Computed values

compound & space group & case & theory & remark & result & observed \\
\hline
CrRh$_{2}$S$_{4}$ & Fd-3m & - & r2SCAN meta-GGA & - & total magnetic moment per atom 0.00 Bohr magnetons per atom & - \\
Ta2W3 & R-3m & - & r2SCAN meta-GGA & - & electronic density of states near the Fermi level (within about 0.2 eV) 0.536 states/eV per atom & - \\
1T-TiSe2 & P-3m1 & at 4 GPa, started as octahedral (1T) & r2SCAN+D3(BJ) & - & electronic density of states near the Fermi level (within about 0.2 eV) 0.254 states/eV per atom; average band velocity magnitude at E$_{F}$ 3.866 10⁵ m/s; H − H(R-3m) -79.72 meV/atom & - \\
phenacite-type germanium(IV) nitride & - & +3% biaxial strain in the (11-20) plane & HSE06 hybrid DFT & - & computed E$_{g}$^dir 3.432 eV; reciprocal of the direction-averaged inverse hole effective mass 1.403 m0; strain energy 24.42 meV/atom; direction-averaged in-plane stress σ$_{ip}$ (positive for tension) 10.46 GPa & - \\
TiMoReSe6 & Cm & -1.2% biaxial strain in the (010) plane & optB88-vdW & - & electronic density of states near the Fermi level (within about 0.2 eV) 0.238 states/eV per atom & - \\
Ga$_{4}$B$_{3}$N$_{7}$ & R3 & - & MACE-MPA-0 (machine-learned potential) & - & V/N 8.8 Å³/atom & - \\
Au4Cu3 & Immm & - & optB88-vdW & - & electronic density of states near the Fermi level (within about 0.2 eV) 0.258 states/eV per atom & - \\
BaPdO$_{3}$ & P6$_{3}$mc & - & DFT (PBEsol) & - & V/N 14.8 Å³/atom & - \\
Rb$_{3}$NbCO$_{8}$ & Cm & - & DD-r2SCANH & - & computed bandgap 8.14 eV & - \\
Hf$_{4}$Al$_{3}$ & P6/mmm & +3% biaxial strain in the (0001) plane & PET-OMat-S (machine-learned potential) & - & strain energy 19.90 meV/atom; direction-averaged in-plane stress σ$_{ip}$ (positive for tension) 5.583 GPa & - \\
CsKSe & P4/nmm & on the lattice of CsTlSe & M08-HX & - & computed bandgap 4.46 eV & - \\
Ba$_{5}$V$_{5}$O$_{14}$ & P-3m1 & at 8 GPa & r2SCAN meta-GGA & - & total magnetic moment per atom 0.29 Bohr magnetons per atom & - \\
Rh$_{3}$ReAs$_{4}$ & Pm & - & r2SCAN meta-GGA & - & V/N 15.7 Å³/atom & - \\
HfCo2Ni2In3 & P-4m2 & - & MACE-MPA-0 (machine-learned potential) & - & stiffness matrix element C44 73.74 GPa; Hill-averaged Poisson ratio 0.330; longitudinal sound speed in the polycrystalline material 4.433 km s⁻¹; polycrystalline shear wave velocity 2.233 km s⁻¹; Debye temperature from elastic constants 299.5 K & - \\
Zr2TiSn2Se10 & P3m1 & - & HSE06 hybrid DFT & doubtful: it includes the strain energy of another functional's geometry & formation enthalpy -1.02 eV/atom & - \\
FeSnAl & I4mm & - & DFT (PBEsol) & - & D$_{calc}$ 7.310 g/cc; mean NN distance 2.613 Å; unit cell dimension a 3.288 Å; average distance from the Sn site to its 14 nearest neighbors 2.916 Å & - \\
TiSnTaS$_{6}$ & R3 & - & PBEsol+DMFT & - & max. long-lived d moment (PM state) 0.076 Bohr magnetons; largest instantaneous d-shell moment m$_{inst}$ 1.455 Bohr magnetons; m*/m$_{band}$ 1.054 & - \\
Co$_{2}$PtSiO$_{4}$ & Fmm2 & - & HSE06 hybrid DFT & - & total magnetic moment per atom 0.75 Bohr magnetons per atom & - \\
orthorhombic Sn4Mn4YSm2 & Immm, No. 71 & - & r2SCAN meta-GGA & - & total magnetic moment per atom 2.50 Bohr magnetons per atom & - \\
bcc Fe & Im-3m & - & OFR2 & - & total magnetic moment per atom 2.15 Bohr magnetons per atom & saturation moment per atom = 2.2 μB (bcc, 0 K) \\
Ni$_{3}$PtCu & R3m & at 2.5 GPa & r2SCAN meta-GGA & - & V/N 11.9 Å³/atom & - \\
ordered ZnS$_{0.25}$Se$_{0.75}$ & Amm2 & - & DFT (PBEsol) & - & conduction-band effective mass 0.11 m0 & - \\
ZnSiPSb & Cc & on the lattice of ZnSiPAs & DFT-LDA & - & reciprocal of the direction-averaged inverse hole effective mass 0.200 m0 & - \\
AsTe & Fm-3m & - & DFT (PBEsol) & - & electronic density of states near the Fermi level (within about 0.2 eV) 0.497 states/eV per atom; average band velocity magnitude at E$_{F}$ 15.75 10⁵ m/s & - \\
Cu$_{3}$Bi & I4/mmm & - & HSE06 hybrid DFT & without LO-TO splitting & top zone-centre optical mode 146 cm-1 & - \\
C$_{6}$H$_{15}$Cl$_{3}$CuN$_{2}$O & Pna2$_{1}$ & - & HSE06+D3(BJ) & - & computed bandgap 3.26 eV & - \\
ordered Ba$_{0.5}$Sr$_{0.5}$Cl$_{2}$ & P4/mmm & - & GAM & - & stiffness matrix element C33 61.29 GPa; stiffness matrix element C44 5.83 GPa; Hill-averaged Poisson ratio 0.353; longitudinal sound speed in the polycrystalline material 3.823 km s⁻¹; polycrystalline shear wave velocity 1.824 km s⁻¹; Debye temperature from elastic constants 193.0 K & - \\
GdCo2Ge2 & I4/mmm & - & MACE-MPA-0 (machine-learned potential) & - & V/N 16.2 Å³/atom & - \\
CaIn$_{2}$O$_{4}$ (calcium indium oxide) & I4/mmm & - & rev-vdW-DF2 & - & conduction-band effective mass 0.19 m0 & - \\
BaPdF$_{5}$ & Immm & +0.5% biaxial strain in the (001) plane & DFT (PBEsol) & - & electronic density of states near the Fermi level (within about 0.2 eV) 0.087 states/eV per atom; strain energy 0.416 meV/atom; direction-averaged in-plane stress σ$_{ip}$ (positive for tension) 0.799 GPa & - \\
Cu$_{2}$ZnGaTe$_{4}$ & I-4 & - & HSE06 hybrid DFT & - & V/N 27.3 Å³/atom & - \\
Sr2MgAl3 & Cm & - & r2SCAN meta-GGA & - & D$_{calc}$ 2.888 g/cc; mean NN distance 2.966 Å; unit cell dimension a 11.50 Å; unit cell dimension b 4.833 Å; c lattice constant 8.002 Å; interaxial angle β in the conventional cell 133.5 degrees & - \\